DFT results

Calculations on BiBr in C2/m with r²SCAN+D4 yield a hole mass (harmonic mean over directions) of 0.468 m_e.